DFT results

* the gas-phase reaction RuCp(allyl)(CO) → RuCp(allyl) + CO: a collision-limit estimate on r2SCAN-D4//PBE0-D3(BJ) (remark: not checked against measurements) upper bound on log10(k∞/s⁻¹) at 200 °C -7.6, upper bound on log10(k∞/s⁻¹) at 300 °C -3.1, upper bound on log10(k∞/s⁻¹) at 400 °C 0.1
* gas-phase reaction TiCl(OH)3 → Ti(OH)3 + Cl: a collision-limit estimate on r2SCAN-D4//PBE0-D3(BJ) (remark: not checked against measurements) upper bound on log10(k∞/s⁻¹) at 200 °C -31.3, upper bound on log10(k∞/s⁻¹) at 300 °C -22.9, upper bound on log10(k∞/s⁻¹) at 400 °C -17.0
* the gas-phase reaction CoCl2(NH3) → CoCl2 + NH3: a collision-limit estimate on PBE0-D3(BJ) (remark: not checked against measurements) upper bound on log10(k∞/s⁻¹) at 200 °C 4.1, upper bound on log10(k∞/s⁻¹) at 300 °C 6.2, upper bound on log10(k∞/s⁻¹) at 400 °C 7.6
* gas-phase reaction ReCl3 → ReCl2 + Cl: a collision-limit estimate on ωB97M(2)//PBE0-D3(BJ) (remark: not checked against measurements; a ground state's spin is unsure) upper bound on log10(k∞/s⁻¹) at 200 °C -19.4, upper bound on log10(k∞/s⁻¹) at 300 °C -13.3, upper bound on log10(k∞/s⁻¹) at 400 °C -9.1
* gas-phase reaction WCl5(AsH3) → WCl5 + AsH3: a collision-limit estimate on CCSD(T)//PBE0-D3(BJ) (remark: not checked against measurements; spin-orbit coupling is treated only roughly; at the collision or kT/h limit) upper bound on log10(k∞/s⁻¹) at 400 °C 13.1
* gas-phase reaction SnF3(OH) → SnF3 + OH: a collision-limit estimate on CCSD(T)//PBE0-D3(BJ) (remark: not checked against measurements) upper bound on log10(k∞/s⁻¹) at 200 °C -23.0, upper bound on log10(k∞/s⁻¹) at 300 °C -15.9, upper bound on log10(k∞/s⁻¹) at 400 °C -11.0
* gas-phase reaction Ga(SMe)3 → Ga(SMe)2 + SMe: a collision-limit estimate on CCSD(T)//PBE0-D3(BJ) (remark: not checked against measurements) upper bound on log10(k∞/s⁻¹) at 200 °C -16.9, upper bound on log10(k∞/s⁻¹) at 300 °C -10.5, upper bound on log10(k∞/s⁻¹) at 400 °C -6.1
* gas-phase reaction NbI3 → NbI2 + I: a collision-limit estimate on ωB97M(2)//PBE0-D3(BJ) (remark: not checked against measurements) upper bound on log10(k∞/s⁻¹) at 200 °C -15.4, upper bound on log10(k∞/s⁻¹) at 300 °C -9.9, upper bound on log10(k∞/s⁻¹) at 400 °C -6.0
* gas-phase reaction B(OH)3 → B(OH)2 + OH: a collision-limit estimate on ωB97M(2)//PBE0-D3(BJ) (remark: not checked against measurements) upper bound on log10(k∞/s⁻¹) at 200 °C -49.2, upper bound on log10(k∞/s⁻¹) at 300 °C -37.3, upper bound on log10(k∞/s⁻¹) at 400 °C -29.0
* gas-phase reaction CoCp(chd) → CoCp + chd, chd: 1,3-cyclohexadiene: a collision-limit estimate on CCSD(T)//PBE0-D3(BJ) (remark: not checked against measurements; a large T1 diagnostic; the program warned about an electronic state) upper bound on log10(k∞/s⁻¹) at 200 °C -16.5, upper bound on log10(k∞/s⁻¹) at 300 °C -10.2, upper bound on log10(k∞/s⁻¹) at 400 °C -5.7
* gas-phase reaction SbCl2(OtBu) → SbCl2 + OtBu: a collision-limit estimate on ωB97M(2)//PBE0-D3(BJ) (remark: not checked against measurements) upper bound on log10(k∞/s⁻¹) at 200 °C -15.1, upper bound on log10(k∞/s⁻¹) at 300 °C -9.0, upper bound on log10(k∞/s⁻¹) at 400 °C -4.8
* gas-phase reaction GaEt3(PH3) → GaEt3 + PH3: a collision-limit estimate on PBE0-D3(BJ) (remark: not checked against measurements) upper bound on log10(k∞/s⁻¹) at 200 °C 12.8
* gas-phase reaction [Zr(OH)4]2 → 2 Zr(OH)4: a collision-limit estimate on r2SCAN-D4//PBE0-D3(BJ) (remark: not checked against measurements) upper bound on log10(k∞/s⁻¹) at 200 °C 6.7, upper bound on log10(k∞/s⁻¹) at 300 °C 9.3, upper bound on log10(k∞/s⁻¹) at 400 °C 11.2
* the gas-phase reaction Pb(OiPr)4 → Pb(OiPr)3 + OiPr: a collision-limit estimate on PBE0-D3(BJ) (remark: not checked against measurements) upper bound on log10(k∞/s⁻¹) at 200 °C 1.3, upper bound on log10(k∞/s⁻¹) at 300 °C 4.7, upper bound on log10(k∞/s⁻¹) at 400 °C 7.2
* gas-phase reaction PbMe2 → PbMe + Me: a collision-limit estimate on CCSD(T)//PBE0-D3(BJ) (remark: not checked against measurements; spin-orbit coupling is treated only roughly) upper bound on log10(k∞/s⁻¹) at 200 °C -2.7, upper bound on log10(k∞/s⁻¹) at 300 °C 0.8, upper bound on log10(k∞/s⁻¹) at 400 °C 3.2
* gas-phase reaction TiCl3(OiPr) → TiCl3 + OiPr: a collision-limit estimate on ωB97M(2)//PBE0-D3(BJ) (remark: not checked against measurements) upper bound on log10(k∞/s⁻¹) at 200 °C -27.0, upper bound on log10(k∞/s⁻¹) at 300 °C -18.9, upper bound on log10(k∞/s⁻¹) at 400 °C -13.2
* gas-phase reaction Co2(CO)8 → 2 Co(CO)4: a collision-limit estimate on r2SCAN-D4//PBE0-D3(BJ) (remark: not checked against measurements; the dimer is a loose pair) upper bound on log10(k∞/s⁻¹) at 200 °C 7.5, upper bound on log10(k∞/s⁻¹) at 300 °C 9.9, upper bound on log10(k∞/s⁻¹) at 400 °C 11.6
* the gas-phase reaction HfCl3(Me-amd) → HfCl3 + Me-amd, Me-amd: N,N'-dimethylacetamidinato: a collision-limit estimate on r2SCAN-D4//PBE0-D3(BJ) (remark: not checked against measurements) upper bound on log10(k∞/s⁻¹) at 200 °C -32.7, upper bound on log10(k∞/s⁻¹) at 300 °C -23.7, upper bound on log10(k∞/s⁻¹) at 400 °C -17.4
* gas-phase reaction SnCl(NMe2)3 → Sn(NMe2)3 + Cl: a collision-limit estimate on ωB97M-V//PBE0-D3(BJ) (remark: not checked against measurements) upper bound on log10(k∞/s⁻¹) at 200 °C -24.7, upper bound on log10(k∞/s⁻¹) at 300 °C -17.4, upper bound on log10(k∞/s⁻¹) at 400 °C -12.2
* gas-phase reaction AlMe2(OSiH3) → AlMe(OSiH3) + Me: a collision-limit estimate on CCSD(T)//PBE0-D3(BJ) (remark: not checked against measurements) upper bound on log10(k∞/s⁻¹) at 200 °C -21.2, upper bound on log10(k∞/s⁻¹) at 300 °C -14.5, upper bound on log10(k∞/s⁻¹) at 400 °C -9.9
* the gas-phase reaction MgCp2(NHMe2) → MgCp2 + HNMe2: a collision-limit estimate on CCSD(T)//PBE0-D3(BJ) (remark: not checked against measurements; at the collision or kT/h limit) upper bound on log10(k∞/s⁻¹) at 300 °C 13.1
* gas-phase reaction BCl2 → BCl + Cl: a collision-limit estimate on PBE0-D3(BJ) (remark: not checked against measurements) upper bound on log10(k∞/s⁻¹) at 200 °C -25.1, upper bound on log10(k∞/s⁻¹) at 300 °C -18.0, upper bound on log10(k∞/s⁻¹) at 400 °C -13.0
* gas-phase reaction SnMe(NMe2)3 → SnMe(NMe2)2 + NMe2: a collision-limit estimate on ωB97M(2)//PBE0-D3(BJ) (remark: not checked against measurements) upper bound on log10(k∞/s⁻¹) at 200 °C -8.0, upper bound on log10(k∞/s⁻¹) at 300 °C -3.1, upper bound on log10(k∞/s⁻¹) at 400 °C 0.4
* gas-phase reaction InH2(OH) → InH2 + OH: a collision-limit estimate on CCSD(T)//PBE0-D3(BJ) (remark: not checked against measurements) upper bound on log10(k∞/s⁻¹) at 200 °C -25.6, upper bound on log10(k∞/s⁻¹) at 300 °C -18.1, upper bound on log10(k∞/s⁻¹) at 400 °C -12.9
* gas-phase reaction Sn(CF3)Cl3 → Sn(CF3)Cl2 + Cl: a collision-limit estimate on r2SCAN-D4//PBE0-D3(BJ) (remark: not checked against measurements) upper bound on log10(k∞/s⁻¹) at 200 °C -20.5, upper bound on log10(k∞/s⁻¹) at 300 °C -13.8, upper bound on log10(k∞/s⁻¹) at 400 °C -9.2
* gas-phase reaction Co(MeCp)(C2H4)2 → Co(C2H4)2 + MeCp: a collision-limit estimate on ωB97M-V//PBE0-D3(BJ) (remark: not checked against measurements; unsure, as CCSD(T) disagrees; spin-contaminated) upper bound on log10(k∞/s⁻¹) at 200 °C -8.2, upper bound on log10(k∞/s⁻¹) at 300 °C -3.1, upper bound on log10(k∞/s⁻¹) at 400 °C 0.5
* the gas-phase reaction Cu(hfac) → Cu + hfac, hfac: hexafluoroacetylacetonato: a collision-limit estimate on r2SCAN-D4//PBE0-D3(BJ) (remark: not checked against measurements) upper bound on log10(k∞/s⁻¹) at 200 °C -23.9, upper bound on log10(k∞/s⁻¹) at 300 °C -16.6, upper bound on log10(k∞/s⁻¹) at 400 °C -11.6
* gas-phase reaction InMe2Br → InMe2 + Br: a collision-limit estimate on r2SCAN-D4//PBE0-D3(BJ) (remark: not checked against measurements) upper bound on log10(k∞/s⁻¹) at 200 °C -23.7, upper bound on log10(k∞/s⁻¹) at 300 °C -16.6, upper bound on log10(k∞/s⁻¹) at 400 °C -11.7
* gas-phase reaction Fe(C2Me2)(CO)4 → Fe(CO)4 + butyne, C2Me2: 2-butyne, butyne: 2-butyne: a collision-limit estimate on PBE0-D3(BJ) (remark: not checked against measurements; a ground state's spin is unsure) upper bound on log10(k∞/s⁻¹) at 200 °C 8.5, upper bound on log10(k∞/s⁻¹) at 300 °C 10.5, upper bound on log10(k∞/s⁻¹) at 400 °C 11.9
* gas-phase reaction Ti(NEtMe)(OMe)3 → Ti(OMe)3 + NEtMe: a collision-limit estimate on PBE0-D3(BJ) (remark: not checked against measurements) upper bound on log10(k∞/s⁻¹) at 200 °C -9.2, upper bound on log10(k∞/s⁻¹) at 300 °C -3.9, upper bound on log10(k∞/s⁻¹) at 400 °C -0.1
* gas-phase reaction InHF2 → InF2 + H: a collision-limit estimate on r2SCAN-D4//PBE0-D3(BJ) (remark: not checked against measurements) upper bound on log10(k∞/s⁻¹) at 200 °C -13.9, upper bound on log10(k∞/s⁻¹) at 300 °C -8.6, upper bound on log10(k∞/s⁻¹) at 400 °C -4.9
* gas-phase reaction AlHI2 → AlI2 + H: a collision-limit estimate on r2SCAN-D4//PBE0-D3(BJ) (remark: not checked against measurements) upper bound on log10(k∞/s⁻¹) at 200 °C -18.3, upper bound on log10(k∞/s⁻¹) at 300 °C -12.2, upper bound on log10(k∞/s⁻¹) at 400 °C -8.0